First-principles data

With HSE06, we obtain for scheelite-type lutetium orthoarsenate a calculated direct band gap of 5.87 eV. Calculations on TlSe-type thallium indium telluride with derived from a search for surface states (r²SCAN+rVV10) (remark: may differ on a face or cut of like energy) yield a surface band gap as a percentage of the bulk gap at the semi-local level of 100 %. With r2SCAN, we obtain for the monoclinic BaCuSiTe₃(100) surface [Pc, no. 7] a surface energy of 0.32 J/m^2. Calculations on the (100) surface of B19 MoRh [Pmma] (sites: 2) with RPA, on RPBE's structures yield a CO adsorption energy (RPA) of -1.38 eV.